First-principles data

VMnAs in Pnma by r2SCAN => Mn quadrupolar coupling magnitude 11.7 MHz, highest Mn NQR frequency 3.12 MHz, electric field gradient Vzz at As 0.79 ×10²¹ V/m², asymmetry parameter η of the As EFG tensor 0.29, As quadrupolar coupling magnitude 5.90 MHz, highest As NQR frequency 2.99 MHz
rhombohedral LaSc2MgAu4 in R-3m by r2SCAN => average Bader volume of La 22.7 Å³, average Bader volume of Sc 11.5 Å³, average Bader volume of Mg 5.8 Å³, average Bader volume of Au 29.9 Å³
Ag4AuZn8 in Pmm2 by r2SCAN => colour parameter L* 89, color coordinate a* -1, color parameter b* -1, CIELAB chroma C* 2
triclinic CsTaVS5 in P-1 by r²SCAN+rVV10 => formation energy from the elements -1.21 eV atom⁻¹
orthorhombic Ca7MnN6 in Pbcn by r2SCAN => convex hull distance ΔE_hull 48 meV per atom, cohesive energy Ec 4.29 eV atom⁻¹, calculated density 3.22 g/cm3
rhombohedral lithium iron(III) phosphate in R-3 by HSE06 => calculated smallest direct band-gap energy Eg,dir 3.85 eV
orthorhombic FrCuO2 in Cmcm by r2SCAN => convex hull distance ΔE_hull 0.0 meV per atom, calculated density 5.76 g/cm3, formation energy with SOC -1.102 eV atom⁻¹
orthorhombic SrCu in Pnma by r2SCAN => resistivity–mean free path product along the worst axis 26.5 ×10⁻¹⁶ Ω m²